1. K2SeO3 in P-3m1, #164: r2SCAN+D3(BJ) energy of formation -1.64 eV per atom [lab value: K2SeO3 (phase not stated): formation enthalpy -981.09 kJ/mol (298.15 K, reaction calorimetry)]
2. CaScTaPt2 in I-4m2, #119: HSE06 hybrid DFT energy of formation -0.82 eV per atom
3. A15 Mo3Ge: rSCAN (remark: doubtful: it includes the strain energy of another functional's geometry) energy of formation -0.18 eV per atom [lab value: formation enthalpy -21 kJ/mol]
4. Ti3Ge in Cmcm, #63: DFT (PBEsol) energy of formation -0.49 eV per atom
5. IrNiCuAl3 in P4mm, #99: DFT-LDA energy of formation -0.64 eV per atom
6. PdAlSn in F-43m: MS-B86bl energy of formation -0.57 eV per atom
7. ScZrRuPt in F-43m: DFT (PBEsol) energy of formation -0.83 eV per atom
8. MgScAlS4 in Imma, #74: DFT-LDA (remark: doubtful: it includes the strain energy of another functional's geometry) energy of formation -1.60 eV per atom